Computed values

Task: estimate the transition-state theory on r²SCAN+rVV10 result for the reaction N-AlMe2* + NH2 → N-AlMe(CH2)* + NH3 (hydrogen abstraction by a radical; following N-H* + AlMe3 → N-AlMe2* + CH4; the grafted Al is bonded to one N and one NH2 of the surface) on (NH2 + H)/AlN(10-10) at a coverage of one NH2 on each surface Al and one H on each surface N (0.93 nm² cell) (remark: not checked against measurements).
Answer: log10(k/s⁻¹) from the adsorbed state at 100 °C 9.6